Calculated properties

DFT (r2SCAN) predicts that the neutral O vacancy (VO) in Ca₉In₃O₂ (space group C2/m) (in the oxygen-rich limit) has an unrelaxed defect formation energy of 7.11 eV and a change in net magnetic moment of 0.5 Bohr magnetons. r²SCAN+U gives the (010) surface of Sr2FeTaO6 (space group P21/c) (ending in half a plane of O over half a plane of O and Sr2FeTaO2, from the bulk band edges) a VBM depth below vacuum of 6.73 eV. DFT (r2SCAN) predicts that a MgGa₂F₆(1 1 1̄) slab (space group C2/c) (a half layer of Ga₂F₂ termination above Ga) has an outward shift δz of outer Ga atoms with respect to mid-slab of 1.14 angstrom and an outward shift δz of outer F atoms with respect to mid-slab of 0.04 angstrom. DFT (r2SCAN) gives a neutral Si vacancy in CoSi2 (space group Cmce) (site 8f at 0 0.16 0.34, Si-rich) an energy of formation of 2.20 eV. r²SCAN with HSE06 band edges gives a Li-for-Ca substitution (LiCa) in Ba₂CaF₆ (space group Immm) (remark: further charges may be stable) a zero-phonon transition energy for electron capture by the q = 0 defect of 5.99 eV, a reorganization energy for electron capture by the q = 0 defect of 2.70 eV, a mean phonon energy ħω for electron capture at q = 0 of 51 meV, a lower bound on the electron–phonon coupling strength (Huang–Rhys S) for electron capture at defect charge 0 of 52.6, a classical ΔE_b for nonradiative electron capture at charge 0 of 1.00 eV and a peak emission energy E_em for electron capture at charge 0 (if radiative) of 3.29 eV. r²SCAN with HSE06 band edges gives Cl on O's site in Li2PdO2 (space group Immm) (in the growth that favours it most) (remark: further charges may be stable) a formation energy with the Fermi level at midgap of 2.81 eV. hybrid DFT (HSE06) predicts that an In₂S₃(011̄2) slab (space group R3̄c) (S termination above In, from the bulk band edges) has a VBM depth below vacuum of 6.75 eV. DFT (r2SCAN) predicts that a disordered solid solution of ZrGe₀.₃₅Si₀.₆₅O₄ (space group I4₁/a) has a formation enthalpy of -3.16 eV per atom. DFT (r2SCAN) predicts that a GdCuO₂(011̄5) slab (space group R3̄m) (a half layer of GdO₂ termination above Cu) has a sphere-integrated magnetisation of the outermost gadolinium atoms of 6.84 Bohr magnetons. r²SCAN+rVV10 predicts that an Ag₂CuSnSe₄(0 0 1) slab (space group I4̄) (2 Se termination above AgSn) has an E_vac − E_F of 5.08 eV. hybrid DFT (HSE06) gives a disordered solid solution of AgGa(Te₀.₆₂₅S₀.₃₇₅)₂ (space group I4̄2d) a computed E_g (with SOC) of 1.28 eV and a computed bowing parameter b of the energy gap of 1.09 eV. r²SCAN+rVV10 gives patronite VS4 (space group C2/c) a formation enthalpy of -0.66 eV per atom.